Computed values

According to rev-vdW-DF2, a neutral Ge vacancy (site 3 of 6) in monoclinic Sn2Ge6Se7Te [Pm, monoclinic] (relative to the pure elements, supercell of 32 atoms) (remark: doubtful: it includes the strain energy of another functional's geometry) has a defect formation energy of 1.72 eV.